* Cs18CrAs14O4I10 (P1): r2SCAN+rVV10 net spin moment 0.00 μB/atom